Simulation summary

amorphous InGaZnO4 of low density (5.24 g/cm³), Zn atom (neighbours O at 1.90, 1.95, 2.03 and 2.30 Å; H at 1.76 Å; nearest metal Ga at 2.90 Å; 1.76 Å from the defect) at interstitial H (charge 0; as H on metal; nearest metals Zn at 1.8 Å, In at 2.7 Å, In at 3.0 Å, Zn at 3.4 Å and Zn at 3.5 Å); DFT-r2SCAN (remark: a learned potential made the glass; the isotropic part lacks core polarization; this form is never the stable one in HSE06); ⁶⁷Zn isotropic hyperfine parameter A_iso: -38.7 MHz; smallest-magnitude principal value of the ⁶⁷Zn hyperfine tensor: -13.5 MHz; ⁶⁷Zn hyperfine principal value (intermediate in magnitude): -44.8 MHz; ⁶⁷Zn hyperfine tensor eigenvalue of greatest magnitude: -58.0 MHz